1. Mo(110)-(2×1) with 0.5 ML of O in threefold hollow sites, surface Mo atom (bonded to H, O and 10 Mo; 1.1 Å below the adsorbate-free surface's top heavy atom) beside intact adsorbed GeH4, adsorbed at an areal density of 0.89/nm²: RPBE ΔSCF on r2SCAN+rVV10 geometries (remark: its lab check passed, but had no case like this; at best metastable, as a reacted form is lower) Mo 3d5/2 binding energy (referenced to the Fermi level, calibrated to one measured line) 228.01 eV, Mo 3d5/2 core-level shift with respect to the substrate line 0.11 eV